Computed values

When a surface Ru atom (bonded to 6 Al and 4 Ru, and to O and C of the adsorbate; 0.1 Å above the adsorbate-free surface's top heavy atom) beside reacted Co(CO)3(NO) (split into C2CoNO3 (on Al and Ru) and CO (on Ru)) on clean (110) surface of RuAl (coverage 1.00 × 10¹⁴ cm⁻²) is calculated with r2SCAN+rVV10 (remark: other products may be lower), the minimum Ru–Al bond length is 2.55 Å, the longest Ru–Al bond length is 2.64 Å, the smallest bonded Ru–Ru distance is 2.90 Å, the largest bonded Ru–Ru distance is 3.05 Å, the Ru–O bond length to the adsorbate is 2.30 Å and the Ru–C bond length to the adsorbate is 2.44 Å.